Computed values

[HSE06+D3] 1T-SnSe2, hafnium on the tin site, 5.56% Hf: lattice parameter a = 3.813 Å, c lattice constant = 6.338 Å, ⟨d⟩ from the doped site to its 6 NNs = 2.687 Å, relative change in volume per atom = -0.029 %